compound; symmetry; method; result
tetragonal LiYCoGa₅; P4/nmm, #129; r²SCAN; formation energy from the elements -0.39 eV per atom
rhombohedral YbCuAl₂; R3̄m, #166; r²SCAN; volume per atom 17.7 Å^3/atom